Within PET-OMat-S (machine-learned potential), Nb6WFe (Amm2) is found to have a lowest q = 0 optical phonon frequency ν_opt (minus sign if imaginary) of 127.6 cm⁻¹.
Within rVV10, C22H32Te4 (P-1) is found to have a lowest q = 0 optical phonon frequency ν_opt (minus sign if imaginary) of 21.62 cm⁻¹.
Ca6AlGaO2 (Fm-3m) was studied in PET-OMat-S (machine-learned potential), where its lowest q = 0 optical phonon frequency ν_opt (minus sign if imaginary) equals 39.68 cm⁻¹.
Within PET-MAD-S 1.6 (machine-learned potential), Ga2B2P3Sb (R3m) is found to have a lowest q = 0 optical phonon frequency ν_opt (minus sign if imaginary) of 69.37 cm⁻¹.
Sr3Cd2P4 (C2/m) was studied in DFT (LDA), where its lowest q = 0 optical phonon frequency ν_opt (minus sign if imaginary) equals 83.42 cm⁻¹.
MnCu3Al2 (P4/mmm) was studied in DFT-PBEsol (remark: not the ground state), where its lowest q = 0 optical phonon frequency ν_opt (minus sign if imaginary) equals 121.7 cm⁻¹.
Within MACE-MPA-0 (machine-learned potential), CaLuCuS3 (Cmcm) is found to have a lowest q = 0 optical phonon frequency ν_opt (minus sign if imaginary) of 58.21 cm⁻¹.
AuCu2Ag (P4/mmm) was studied in DFT-PBEsol, where its lowest q = 0 optical phonon frequency ν_opt (minus sign if imaginary) equals 103.1 cm⁻¹.